DFT results

When BH2F(ads) → BH2(ads) + F(ads) on the Mo(321) surface is calculated with r2SCAN+rVV10//rev-vdW-DF2 (remark: not checked against measurements), the reaction energy E_rxn, non-interacting separate adsorbates is -1.44 eV.
When the CH3N(C)CH2* + O* → CH3N(C)CH* + OH* step on the (0001) surface of Ru is calculated with optB88-vdW//rev-vdW-DF2 (remark: not checked against measurements), the reaction energy E_rxn, non-interacting separate adsorbates is 0.78 eV.